compound & case & theory & remark & result \\
\hline
bare (110) surface of NiAl & ordered monolayer of the amine C8H19N (R-NH2 → RNH2*, R = octyl), 4.33 × 10¹⁴ molecules/cm², 1 per cell & rev-vdW-DF2 & not checked against measurements & energy of reaction per attached molecule starting from the unfunctionalised substrate and the gas (negative if downhill) -1.36 eV; reaction energy per unit area relative to the uncoated surface and gas-phase molecules (negative = favorable) -5.9 eV/nm²; substrate workfunction (WF) before SAM deposition 4.97 eV \\
clean Ni(111) single-crystal surface & ordered monolayer of the thiol C12H26S (R-SH → RS* + ½ H2, R = dodecyl), 4.81 × 10¹⁴ molecules/cm², 1 per cell & r2SCAN+rVV10 on rev-vdW-DF2 geometries & not checked against measurements & energy of reaction per attached molecule starting from the unfunctionalised substrate and the gas (negative if downhill) -2.72 eV; substrate workfunction (WF) before SAM deposition 5.00 eV \\
4H-SiC(0001) with one OH on every top-layer Si atom & ordered monolayer of the silanetriol C2H8O3Si (O-H* + R-Si(OH)3 → O-Si(OH)2R* + H2O, R = ethyl), 4.88 × 10¹⁴ molecules/cm², 2 per cell & r2SCAN+rVV10 on rev-vdW-DF2 geometries & not checked against measurements; on the hexagonally stacked one of this polytype's two terraces; the silanes aren't cross-linked & energy of reaction per attached molecule starting from the unfunctionalised substrate and the gas (negative if downhill) -0.07 eV \\
diamond(111), with one H on each top C atom & ordered monolayer of the alkyne C6H10 (C-H* + R-C≡CH → C-CH=CHR*, R = butyl), 3.65 molecules per nm², 1 per cell & rev-vdW-DF2 & not checked against measurements & energy of reaction per attached molecule starting from the unfunctionalised substrate and the gas (negative if downhill) -1.48 eV; reaction energy per unit area relative to the uncoated surface and gas-phase molecules (negative = favorable) -5.4 eV/nm² \\
uncovered (110) surface of SnO₂ with the rutile structure & ordered monolayer of the carboxylic acid C13H10O2 (R-COOH → RCOO* + H*, R = biphenyl-4-yl, H* on a surface anion), 2.33 × 10¹⁴ molecules/cm², 1 per cell & rev-vdW-DF2 & not checked against measurements; sensitive to the slab's thickness & energy of reaction per attached molecule starting from the unfunctionalised substrate and the gas (negative if downhill) -2.90 eV; reaction energy per unit area relative to the uncoated surface and gas-phase molecules (negative = favorable) -6.8 eV/nm² \\
clean Rh(111) single-crystal surface & ordered monolayer of the phosphonic acid C18H39O3P (R-PO(OH)2 → RPO3H* + ½ H2, R = octadecyl), 4.02 × 10¹⁴ molecules/cm², 1 per cell & r2SCAN+rVV10 on rev-vdW-DF2 geometries & not checked against measurements & energy of reaction per attached molecule starting from the unfunctionalised substrate and the gas (negative if downhill) -3.24 eV; substrate workfunction (WF) before SAM deposition 5.25 eV \\
bare rutile TiO2(110) & ordered monolayer of the carboxylic acid C9H18O2 (R-COOH → RCOO* + H*, R = octyl, H* on a surface anion), 3.49 molecules per nm², 2 per cell & BEEF-vdW on rev-vdW-DF2 geometries & not checked against measurements; sensitive to the slab's thickness & energy of reaction per attached molecule starting from the unfunctionalised substrate and the gas (negative if downhill) -1.70 eV \\
pristine m-ZrO₂(001) & ordered monolayer of the phosphonic acid C10H6F17O3P (R-PO(OH)2 → RPO3H* + H*, R = 1H,1H,2H,2H-perfluorodecyl, H* on a surface anion), 2.48 × 10¹⁴ molecules/cm², 2 per cell & rev-vdW-DF2 & not checked against measurements; the surface may rebuild to a lower form; protons moved, so the layer isn't quite the equation's product; includes a rearrangement of the surface & energy of reaction per attached molecule starting from the unfunctionalised substrate and the gas (negative if downhill) -4.27 eV; reaction energy per unit area relative to the uncoated surface and gas-phase molecules (negative = favorable) -10.6 eV/nm² \\
bare Ta(110) & ordered monolayer of the phosphonic acid C6H7O3P (R-PO(OH)2 → RPO3H* + ½ H2, R = phenyl), 3.72 molecules per nm², 2 per cell & BEEF-vdW on rev-vdW-DF2 geometries & not checked against measurements; a ring has leant over, and binds through its carbons & energy of reaction per attached molecule starting from the unfunctionalised substrate and the gas (negative if downhill) -3.15 eV \\
pristine m-HfO₂(1̄11) & ordered monolayer of the phosphonic acid C7H9O3P (R-PO(OH)2 → RPO3H* + H*, R = benzyl, H* on a surface anion), 4.58 × 10¹⁴ molecules/cm², 2 per cell & r2SCAN+rVV10 on rev-vdW-DF2 geometries & not checked against measurements; a proton has passed between the heads, so the equation gives their average form & energy of reaction per attached molecule starting from the unfunctionalised substrate and the gas (negative if downhill) -3.21 eV \\
Si(110) with every atop Si site capped by one H atom & ordered monolayer of the alkene C8H8 (Si-H* + R-CH=CH2 → Si-CH2CH2R*, R = phenyl), 3.19 × 10¹⁴ molecules/cm², 2 per cell & BEEF-vdW on rev-vdW-DF2 geometries & not checked against measurements & energy of reaction per attached molecule starting from the unfunctionalised substrate and the gas (negative if downhill) -1.31 eV \\
clean Nb(110) single-crystal surface & ordered monolayer of the phosphonic acid C4H11O3P (R-PO(OH)2 → RPO3H* + ½ H2, R = butyl), 5.21 × 10¹⁴ molecules/cm², 2 per cell & rev-vdW-DF2 & not checked against measurements & energy of reaction per attached molecule starting from the unfunctionalised substrate and the gas (negative if downhill) -3.19 eV; reaction energy per unit area relative to the uncoated surface and gas-phase molecules (negative = favorable) -16.6 eV/nm²; substrate workfunction (WF) before SAM deposition 4.69 eV \\
bare (101̄0) surface of GaN & ordered monolayer of the phosphonic acid C4H11O3P (R-PO(OH)2 → RPO3H* + H*, R = butyl, H* on a surface anion), 4.06 × 10¹⁴ molecules/cm², 2 per cell & rev-vdW-DF2 & not checked against measurements; protons moved, so the layer isn't quite the equation's product & energy of reaction per attached molecule starting from the unfunctionalised substrate and the gas (negative if downhill) -4.54 eV; reaction energy per unit area relative to the uncoated surface and gas-phase molecules (negative = favorable) -18.4 eV/nm² \\
bare (100) surface of TiC & ordered monolayer of the thiol C18H38S (R-SH → RS* + ½ H2, R = octadecyl), 4.29 × 10¹⁴ molecules/cm², 2 per cell & BEEF-vdW on rev-vdW-DF2 geometries & not checked against measurements & energy of reaction per attached molecule starting from the unfunctionalised substrate and the gas (negative if downhill) -1.28 eV; substrate workfunction (WF) before SAM deposition 4.64 eV \\
uncovered (110) surface of GeO₂ with the rutile structure & ordered monolayer of C6H6O (R-OH → RO* + H*, R = phenyl, H* on a surface anion), 2.8 × 10¹⁴ molecules/cm², 1 per cell & optB88-vdW on rev-vdW-DF2 geometries & not checked against measurements; sensitive to the slab's thickness & energy of reaction per attached molecule starting from the unfunctionalised substrate and the gas (negative if downhill) -1.92 eV \\
clean Cu(100) single-crystal surface & ordered monolayer of the carboxylic acid C7HF5O2 (R-COOH → RCOO* + ½ H2, R = pentafluorophenyl), 3.16 × 10¹⁴ molecules/cm², 2 per cell & BEEF-vdW on rev-vdW-DF2 geometries & not checked against measurements & energy of reaction per attached molecule starting from the unfunctionalised substrate and the gas (negative if downhill) -1.07 eV; substrate workfunction (WF) before SAM deposition 4.73 eV \\
bare (110) surface of RuAl & ordered monolayer of the thiol C11H24OS (R-SH → RS* + ½ H2, R = 11-hydroxyundecyl), 5.32 × 10¹⁴ molecules/cm², 2 per cell & BEEF-vdW on rev-vdW-DF2 geometries & not checked against measurements; r2SCAN+rVV10's magnetism here may be an artefact & energy of reaction per attached molecule starting from the unfunctionalised substrate and the gas (negative if downhill) -2.44 eV; substrate workfunction (WF) before SAM deposition 4.91 eV \\
clean Co(0001) single-crystal surface & ordered monolayer of the alkyne C20H38 (R-C≡CH → RCC* + ½ H2, R = octadecyl), 3.81 × 10¹⁴ molecules/cm², 1 per cell & BEEF-vdW on rev-vdW-DF2 geometries & not checked against measurements & energy of reaction per attached molecule starting from the unfunctionalised substrate and the gas (negative if downhill) -2.53 eV; substrate workfunction (WF) before SAM deposition 5.13 eV \\
pristine m-WO₃(001) & ordered monolayer of C6H6O (R-OH → RO* + H*, R = phenyl, H* on a surface anion), 1.84 × 10¹⁴ molecules/cm², 1 per cell & rev-vdW-DF2 & not checked against measurements; protons moved, so the layer isn't quite the equation's product & energy of reaction per attached molecule starting from the unfunctionalised substrate and the gas (negative if downhill) -1.18 eV; reaction energy per unit area relative to the uncoated surface and gas-phase molecules (negative = favorable) -2.2 eV/nm² \\
bare AlN(10-10) & ordered monolayer of the carboxylic acid C7H6O2 (R-COOH → RCOO* + H*, R = phenyl, H* on a surface anion), 2.59 molecules per nm², 2 per cell & r2SCAN+rVV10 on rev-vdW-DF2 geometries & not checked against measurements & energy of reaction per attached molecule starting from the unfunctionalised substrate and the gas (negative if downhill) -5.11 eV \\
bare (100) surface of MgO & ordered monolayer of the phosphonic acid C10H6F17O3P (R-PO(OH)2 → RPO3H* + H*, R = 1H,1H,2H,2H-perfluorodecyl, H* on a surface anion), 3.79 × 10¹⁴ molecules/cm², 2 per cell & optB88-vdW on rev-vdW-DF2 geometries & not checked against measurements; protons moved, so the layer isn't quite the equation's product; the molecules pull a cation off the surface, and may etch it & energy of reaction per attached molecule starting from the unfunctionalised substrate and the gas (negative if downhill) -3.79 eV \\
uncoated beta-Ga₂O₃(010) & ordered monolayer of the sulfonic acid C4H10O3S (R-SO3H → RSO3* + H*, R = butyl, H* on a surface anion), 4.37 × 10¹⁴ molecules/cm², 3 per cell & optB88-vdW on rev-vdW-DF2 geometries & not checked against measurements; the uncoated surface has a lower, rebuilt form & energy of reaction per attached molecule starting from the unfunctionalised substrate and the gas (negative if downhill) -3.23 eV \\
bare hex-La₂O₃(0001) & ordered monolayer of the thiol C10H5F17S (R-SH → RS* + H*, R = 1H,1H,2H,2H-perfluorodecyl, H* on a surface anion), 2.99 × 10¹⁴ molecules/cm², 2 per cell & BEEF-vdW on rev-vdW-DF2 geometries & not checked against measurements; includes a rearrangement of the surface & energy of reaction per attached molecule starting from the unfunctionalised substrate and the gas (negative if downhill) -1.61 eV \\
bare wurtzite ZnO(10-10) & ordered monolayer of the amine C18H39N (R-NH2 → RNH2*, R = octadecyl), 3.98 molecules per nm², 2 per cell & rev-vdW-DF2 & not checked against measurements & energy of reaction per attached molecule starting from the unfunctionalised substrate and the gas (negative if downhill) -2.83 eV; reaction energy per unit area relative to the uncoated surface and gas-phase molecules (negative = favorable) -11.2 eV/nm² \\